DFT results

When a shorted capacitor of tetragonal (P4mm) BaTiO3 (001) between Cr(001) electrodes (17 cation planes thick, ending in BaO, bcc Cr strained to fit the film, started as one domain, polarity named as it started, planes counted from the interface that the polarization points away from) is calculated with r2SCAN+rVV10 (remark: not checked against measurements; the film split into two opposed domains, so its polarization and field are only means), the mean cation Bader charge in cation plane 13 is 1.56 e, the mean cation Bader charge in cation plane 14 is 2.24 e, the mean cation Bader charge in cation plane 15 is 1.56 e, the mean cation Bader charge in cation plane 16 is 2.19 e and the mean cation Bader charge in cation plane 17 is 1.44 e.
We ran r2SCAN+rVV10 on tetragonal (P4mm) BaTiO3(001) sandwiched between short-circuited Pt(001) electrodes (TiO2-terminated film, 17 cation planes, fcc Pt electrodes clamped to the film lattice, abrupt monodomain model, top interface with a full layer of Al on the outermost cation sites, polarization pointing into the top interface, layers counted from the bottom one) (remark: not checked against measurements) and found that its mean cation Bader charge in cation plane 13 is 2.29 e, its mean cation Bader charge in cation plane 14 is 1.56 e, its mean cation Bader charge in cation plane 15 is 2.30 e, its mean cation Bader charge in cation plane 16 is 1.56 e and its mean cation Bader charge in cation plane 17 is 2.49 e.
When a short-circuited capacitor of tetragonal P4mm BaTiO3 (001) between a SrO-terminated SrRuO3(001) bottom electrode and a SrO-terminated SrVO3(001) top electrode (17 cation planes thick, ending in TiO2, cubic perovskite SrRuO3 and cubic perovskite SrVO3 strained to fit the film, abrupt single-domain model, polarized away from the top interface, planes counted from the interface that the polarization points away from) is calculated with r2SCAN+rVV10 (remark: not checked against measurements), the mean cation Bader charge in cation plane 13 is 2.30 e, the mean cation Bader charge in cation plane 14 is 1.56 e, the mean cation Bader charge in cation plane 15 is 2.29 e, the mean cation Bader charge in cation plane 16 is 1.56 e and the mean cation Bader charge in cation plane 17 is 2.28 e.